Simulation summary

With one-shot HSE06 on r²SCAN+rVV10 orbitals and geometries, we obtain for a T-phase (P42/nmc) ZrO₂ (112) film with 8 layers of metal ions and vacuum on both sides (clean surfaces, biaxial strain ε = -3%, indices of the 3.6 × 3.6 × 5.2 Å bulk cell) (remark: this method missed its lab check; it may have no barrier to the lower form; only metastable; the k-mesh can miss a band edge) an ionisation energy (from the bulk band edge, mean of both faces) of 7.92 eV. With one-shot HSE06 on r²SCAN+rVV10 orbitals and geometries, we obtain for a freestanding (111)-oriented Hf₀.₅Zr₀.₅O₂ thin film 5 cation layers thick, cut from the ferroelectric orthorhombic Pca2_1 phase (polarization along the c axis, alternating Hf/Zr layers, per 45 Å² surface cell: 4 adsorbed H₂O per side, 1 H⁺ moved from the positive to the negative side) (remark: not checked against measurements; some molecules are loosely bound and turn easily; sensitive to the arrangement of H; the k-mesh can miss a band edge) an ionisation energy (polarization's positive face) of 6.75 eV, an ionisation energy (polarization's negative face) of 6.07 eV, an electron affinity (polarization's positive face) of 1.19 eV, an electron affinity (polarization's negative face) of 0.51 eV and a calculated band gap (counting any surface states) of 5.56 eV. With r²SCAN+rVV10, we obtain for a free-standing (001) film of 7 cation layers cut from monoclinic (P21/c) HfO2 (bare) (remark: the same calculation in HSE06 missed its lab check; the k-mesh can miss a band edge) an ionisation energy (from the bulk band edge, mean of both faces) of 7.76 eV.